First-principles data

Formula & Space group & Theory & Remark & Formation energy [eV per atom] \\
\hline
C10H10I2N2Pd & C2/m & DFT-LDA & doubtful: it includes the strain energy of another functional's geometry & -0.1 \\
Pb2Cd3S3Se2 & R3m & PET-OMat-S (machine-learned potential) & - & -0.5 \\
Hg$_2$Cd$_3$Se$_5$ & Imm2, No. 44 & PET-OMAD-S (machine-learned potential) & - & -0.4 \\
Ga$_2$In$_4$Te$_3$Se$_3$ & P3m1, No. 156 & PET-MAD-S 1.6+D3(BJ) (machine-learned potential) & - & -0.5 \\
CoTi$_3$Zr$_3$SeS & P-6, No. 174 & DFT-LDA & - & -0.9 \\
In2Si2O7 & P21/c & r²SCAN & - & -2.5 \\
Fe$_4$BaO$_7$ & P6$_3$/m, No. 176 & HSE & not the ground state; doubtful: it includes the strain energy of another functional's geometry & -1.9 \\
Sn$_6$CSe$_2$ & C2/m, No. 12 & GGA-PBEsol & - & 0.2 \\